r2SCAN+rVV10 predicts that the reaction O-SiH2(NMe2)* + H2O → O-SiH2(OH)* + HNMe2 (co-reactant's ligand exchange; following O-H* + SiH2(NMe2)2 → O-SiH2(NMe2)* + HNMe2; the grafted Si is bonded to one O of the surface) on α-cristobalite SiO2(101) with 4.9 single silanols per nm² (1.63 nm² cell) has a post-reaction HOMO level of the slab relative to E$_{vac}$ (any gaseous by-product removed) of -8.09 eV, a slab LUMO energy relative to vacuum after the reaction step (any gaseous product removed) of -1.44 eV and a Δμ$_z$ per cell (z outward, surface after the step minus surface before, any gaseous product removed) of -0.33 e Å.